Computed values

According to r2SCAN, orthorhombic CuCr3 (space group Cmmm) has a ΔH_f of 0.36 eV atom⁻¹.